Computed values

CsKCa2As2 [P4mm] was studied in DFT (r2SCAN), where its reciprocal of the direction-averaged inverse hole effective mass equals 0.865 mₑ.

Within TASK, Ba₃O₂S [P-3m1, no. 164] is found to have a reciprocal of the direction-averaged inverse hole effective mass of 1.005 mₑ.

RbLiCaTe2 [I-4m2] was studied in DFT (r2SCAN), where its reciprocal of the direction-averaged inverse hole effective mass equals 1.115 mₑ.

AlCaNO [Pmc2₁, no. 26] was studied in DFT (r2SCAN), where its reciprocal of the direction-averaged inverse hole effective mass equals 1.222 mₑ.

Within DFT (r2SCAN), AuLaSO₂ [P2₁, no. 4] is found to have a reciprocal of the direction-averaged inverse hole effective mass of 1.283 mₑ, a maximum phonon frequency at Γ (simulation cell) of 577.9 1/cm and a mixing energy relative to LaAuO₃ and LaAuS₃ in the P21/m structure of 195.7 meV atom⁻¹.

KGeO₂H [Cmcm, no. 63] was studied in DFT (r2SCAN) (remark: doubtful), where its reciprocal of the direction-averaged inverse hole effective mass equals 2.206 mₑ.

Within DFT (PBEsol), Zn₇MgSSe₇ [P3m1, no. 156] is found to have a reciprocal of the direction-averaged inverse hole effective mass of 0.336 mₑ, a GH of 25.60 GPa, a VRH-averaged elastic modulus E of 67.68 GPa, a C11 of 100.2 GPa and a C12 of 48.28 GPa.

KIrS2 [P-3m1] was studied in TASK, where its reciprocal of the direction-averaged inverse hole effective mass equals 0.981 mₑ.

Nb₂Li₂Se₃Te [P3m1, no. 156] was studied in DFT (PBEsol), where its reciprocal of the direction-averaged inverse hole effective mass equals 0.710 mₑ, its GH equals 46.27 GPa, its VRH-averaged elastic modulus E equals 113.0 GPa, its C11 equals 149.7 GPa and its C12 equals 37.58 GPa.

K3NaCl4 [Cmmm] was studied in r2SCAN+D4, where its reciprocal of the direction-averaged inverse hole effective mass equals 1.615 mₑ.

Within AM05, Ca4As2BrI [R-3m] is found to have a reciprocal of the direction-averaged inverse hole effective mass of 0.569 mₑ.

Within TASK, Sn₂CaSe₃ [P-3m1, no. 164] is found to have a reciprocal of the direction-averaged inverse hole effective mass of 0.173 mₑ.

CdK₂SiTe₄ [I-42m, no. 121] was studied in r2SCAN+D4 (remark: doubtful), where its reciprocal of the direction-averaged inverse hole effective mass equals 0.710 mₑ.

Sn₂Zn₂P₃Sb [C2, no. 5] was studied in SG4, where its reciprocal of the direction-averaged inverse hole effective mass equals 0.091 mₑ.

Al₂Ca₃O₆ [I4/mmm, no. 139] was studied in r2SCAN+D3(BJ), where its reciprocal of the direction-averaged inverse hole effective mass equals 1.031 mₑ.

As2S2Se [R3m] was studied in v2-sregTM (remark: doubtful), where its reciprocal of the direction-averaged inverse hole effective mass equals 0.419 mₑ.

AuSiAs [R3m, no. 160] was studied in DFT (r2SCAN) (remark: doubtful), where its reciprocal of the direction-averaged inverse hole effective mass equals 0.260 mₑ.

Within vdW-DF-cx, Ba4SbTe2I [I4/mmm] is found to have a reciprocal of the direction-averaged inverse hole effective mass of 0.384 mₑ.

Within DFT (PBEsol), MgCdZn4Se2Te4 [C222] is found to have a reciprocal of the direction-averaged inverse hole effective mass of 0.219 mₑ, a GH of 19.31 GPa, a VRH-averaged elastic modulus E of 51.27 GPa, a maximum phonon frequency at Γ (simulation cell) of 287.2 1/cm, a mixing energy relative to CdZn₂SeTe₂ and MgZn₂SeTe₂ in the I-4m2 structure of -0.511 meV atom⁻¹ and a Poisson's ratio νH in the Hill approximation of 0.327.

Within r2SCAN+D3(BJ), YHTeSe [Pm, no. 6] is found to have a reciprocal of the direction-averaged inverse hole effective mass of 0.391 mₑ, a maximum phonon frequency at Γ (simulation cell) of 2371 1/cm and a mixing energy relative to YHSe₂ and YHTe₂ in the P21/m structure of 24.43 meV atom⁻¹.

Within DFT (r2SCAN), Al5P3As2 [Imm2] is found to have a reciprocal of the direction-averaged inverse hole effective mass of 0.371 mₑ, a GH of 49.42 GPa, a VRH-averaged elastic modulus E of 124.2 GPa, a Poisson's ratio νH in the Hill approximation of 0.257 and a hardness (Vickers, empirical estimate) of 7.462 GPa.

KN₃ [R-3m, no. 166] was studied in DFT (r2SCAN), where its reciprocal of the direction-averaged inverse hole effective mass equals 2.339 mₑ.

Within TASK, B5N4P [I-4] is found to have a reciprocal of the direction-averaged inverse hole effective mass of 0.494 mₑ.

ZnY₂GeO₆ [R3, no. 146] was studied in HISS+SOC (remark: doubtful), where its reciprocal of the direction-averaged inverse hole effective mass equals 1.829 mₑ.

Within DFT (PBEsol), InNaSTe [Cc, no. 9] (remark: doubtful) is found to have a reciprocal of the direction-averaged inverse hole effective mass of 0.509 mₑ.

Within DFT (r2SCAN), AsCrF₆ [R-3, no. 148] is found to have a reciprocal of the direction-averaged inverse hole effective mass of 3.568 mₑ and a largest local magnetic moment (spin contribution) of 2.559 μB.

Ag3TeSe3Br [R3m] was studied in SCAN, where its reciprocal of the direction-averaged inverse hole effective mass equals 0.859 mₑ.

Y₂Ba₃S₆ [I4/mmm, no. 139] was studied in DFT (PBEsol), where its reciprocal of the direction-averaged inverse hole effective mass equals 0.666 mₑ.

Within DFT (PBEsol), LiMgTeI [P3m1] (remark: doubtful) is found to have a reciprocal of the direction-averaged inverse hole effective mass of 0.481 mₑ.

Within mBEEF, TiMgF₆ [Fm-3m, no. 225] (remark: doubtful) is found to have a reciprocal of the direction-averaged inverse hole effective mass of 3.236 mₑ.

MgCd2ZnS4 [R3m] was studied in DFT (PBEsol), where its reciprocal of the direction-averaged inverse hole effective mass equals 0.425 mₑ, its GH equals 19.85 GPa, its VRH-averaged elastic modulus E equals 53.90 GPa, its C11 equals 93.41 GPa and its C12 equals 47.39 GPa.

Cd3Zn4O7 [R3m] was studied in DFT (r2SCAN) (remark: doubtful: the gap is so narrow that the bands may be inverted), where its reciprocal of the direction-averaged inverse hole effective mass equals 0.385 mₑ.